Crystal & Space group & Case & Theory & Remark & Result \\
\hline
ZrPt3SSe7 & Cm & - & MACE-MPA-0 (machine-learned potential) & doubtful: it includes the strain energy of another functional's geometry & formation energy -0.57 eV per atom \\
Pb2AlNbO6 & Fm-3m & - & r2SCAN meta-GGA & - & bulk modulus 190 GPa \\
cadmium zinc sulfide Cd$_{3}$ZnS$_{4}$ & R-3m & - & r2SCAN meta-GGA & - & computed smallest direct gap 0.614 eV \\
TiMo intermetallic & Fd-3m & - & PET-OMat-S (machine-learned potential) & - & volume 16.0 Å³ per atom \\
Nb$_{6}$GaSn intermetallic & Pm-3 & - & PBEsol+DMFT & - & computed band gap 0.00 eV \\
MnFe$_{3}$PtNi$_{3}$ intermetallic & Imm2 & -1% biaxial strain in the (001) plane & r2SCAN meta-GGA & - & volume 12.1 Å³ per atom \\
SrRh2SiGe & Cm & - & r2SCAN meta-GGA & - & volume 18.6 Å³ per atom \\
BiSbTe$_{3}$ & R3m & - & r2SCAN+D3(BJ) & - & computed smallest direct gap 0.507 eV \\